Simulation summary

InGaAs2(112) [zincblende (110)] covered by ZnGeAs2(110), fit 2 by r2SCAN+rVV10 (remark: not checked against measurements) => valence-band offset (film minus the substrate) 0.03 eV, conduction-band offset (film minus the substrate) 0.39 eV
Fm-3m HfO2(111) on Fm-3m ZrO2(111) by r2SCAN+rVV10 with HSE06 band edges => valence-band offset (film minus the substrate) 0.28 eV, conduction-band offset (film minus the substrate) 0.72 eV
I-42d CuInS2(110) on P-4m2 Ga2AsP(100) [zincblende (110)] by r2SCAN+rVV10 with dielectric-dependent hybrid r2SCAN band edges (remark: not checked against measurements) => valence-band offset (film minus the substrate) -0.20 eV, conduction-band offset (film minus the substrate) -0.89 eV
rhombohedral BaTiO3(11-20) covered by Zn3P2(100) by r2SCAN+rVV10 with HSE06 band edges => valence-band offset (film minus the substrate) 3.16 eV, conduction-band offset (film minus the substrate) 0.67 eV
Ga2AsP(001) [zincblende (100)] covered by MgSe(100) by r2SCAN+rVV10 with HSE06 band edges => valence-band offset (film minus the substrate) -1.16 eV, conduction-band offset (film minus the substrate) -0.38 eV
CuGaS2(110) covered by AlP(110) by r2SCAN+rVV10 => valence-band offset (film minus the substrate) -0.47 eV
Fm-3m LiI(110) on Pbam Pb3O4(100) by r2SCAN+rVV10 with HSE06 band edges => valence-band offset (film minus the substrate) 0.52 eV, conduction-band offset (film minus the substrate) 3.74 eV
Pnma SrCaSn(100) on Cmcm TlI(010) by r2SCAN+rVV10 with HSE06 band edges => valence-band offset (film minus the substrate) 1.55 eV
SrIn2P2(0001) covered by trigonal La2O3(0001) by r2SCAN+rVV10 with HSE06 band edges => valence-band offset (film minus the substrate) -3.72 eV, conduction-band offset (film minus the substrate) 0.56 eV
I4/mmm Ba2ZrS4(001) on Fddd Sc2Te3(001) by r2SCAN+rVV10 with HSE06 band edges => valence-band offset (film minus the substrate) -1.83 eV, conduction-band offset (film minus the substrate) -0.80 eV
P31c Si3N4(10-10) on P4/nmm LaCuOS(102) by r2SCAN+rVV10 with HSE06 band edges => valence-band offset (film minus the substrate) -1.75 eV, conduction-band offset (film minus the substrate) 1.53 eV
AgAlS2(101) covered by CrSBr(001) by r2SCAN+rVV10 with HSE06 band edges => valence-band offset (film minus the substrate) -0.29 eV, conduction-band offset (film minus the substrate) -1.75 eV
polar orthorhombic ZrO2(100) covered by Gd3NbO7(010) by r2SCAN+rVV10 with HSE06 band edges (remark: 4f levels left out) => valence-band offset (film minus the substrate) 1.86 eV, conduction-band offset (film minus the substrate) 0.62 eV
BeTe(110) covered by Ga2AsP(100) [zincblende (110)] by DFT-HSE06 (remark: not checked against measurements) => valence-band offset (film minus the substrate) -0.05 eV, conduction-band offset (film minus the substrate) -0.67 eV
Si2N2O(100) covered by SnNb2O6(100) by r2SCAN+rVV10 with HSE06 band edges => valence-band offset (film minus the substrate) 2.96 eV, conduction-band offset (film minus the substrate) -1.21 eV
Sr3Sn2O7(100) covered by Cs2O(10-14) by r2SCAN+rVV10 with HSE06 band edges => valence-band offset (film minus the substrate) 1.42 eV, conduction-band offset (film minus the substrate) -0.44 eV